{"formula": "BAl2P2As", "sg": "P3m1", "xc": "r2SCAN", "bulk modulus [GPa]": 97}
{"formula": "Ba9Ge4O", "sg": "I4/m", "case": "+1% uniaxial strain along [001]", "xc": "PBEsol", "energy relative to the unstrained cell [meV/atom]": 0.470, "uniaxial stress, positive in tension [GPa]": 0.448}
{"formula": "Nb4Ir3Rh", "sg": "Pmmm, orthorhombic", "xc": "PBEsol", "density of states within about 0.2 eV of the Fermi level [states/eV per atom]": 0.812}
{"formula": "Rh8CuNi", "sg": "P4/mmm, tetragonal", "xc": "LDA", "computed band gap [eV]": 0.00}